Computed values

ωB97M-V/SMD//B3LYP-D4 run on the aqueous cleavage of the Ge-Ge bond of GeH(GeH3)F-GeH3 (a cluster model of germanium) by F⁻, 3 further explicit waters, etchant at 1 mol/L, associative path (remark: this method missed its lab check; a structure keeps a stray imaginary mode) finished: E_el(INT2, bond cleaved, new group on the center) − E_el(separated reactants) = 49.6 kJ/mol
ωB97M-V/SMD//B3LYP-D4 run on Si–O bond scission in Si(OSiH3)2(OH)-OSiH3, a molecular model of SiO2, via acidic hydrolysis with H3O⁺ in water, explicit solvation by 3 further H2O, 1 mol dm⁻³ etchant, by an associative mechanism (remark: this method missed its lab check; a structure keeps a stray imaginary mode; probably too high, as the hydronium must stay beside the bond) finished: electronic energy of the second intermediate (adduct) relative to the isolated reactants = 10.5 kJ/mol